Computed values

| compound | space group | theory | CBM effective mass [m_e] |
|---|---|---|---|
| Ag2CaGeS2Se2 | Fmm2 | DFT (r2SCAN) | 0.21 |